Simulation summary

Q: What does HSE06@PBE give for the (11-20) surface plane of Na2Li2TeSe (R3m, No. 160) (t_film = 11.8 Å)?
A: The theoretical Eg^dir is 2.995 eV.